Simulation summary

Task: estimate the DFT (r2SCAN) result for N on O's site next to interstitial Li in alpha-quartz SiO2 [P3221] (net spin 1 μB at charge -1 and 0 μB at charge -2, in a metastable form at charge -1) (remark: one charge is never the lowest (negative U); the pair isn't bound at some charges; one vibration describes it poorly; from an extrapolated curve; such values missed their lab check).
Answer: Huang Rhys factor (charge -2, from the geometry of charge -1) 100